{"compound": "As-for-Ga substitution near the interface of Al2O3 with As-terminated In0.5Ga0.5As(001)", "system": "5.4 Å deep in In0.5Ga0.5As at the lower interface 2, As-terminated In0.5Ga0.5As(001)/Al2O3, 4 As neighbours", "method": "DFT (r2SCAN)", "remark": "one site in one model; the same calculation in HSE06 missed its lab check", "transition level above valence band of In0.5Ga0.5As (+1/0) [eV]": 0.09}